First-principles data

Formula; Space group; Theory; Volume per atom [A^3/atom]
Ti3Co2Ir3; P-62m; SG4; 13.5
Hg3LaSi; Fmm2; TM; 23.0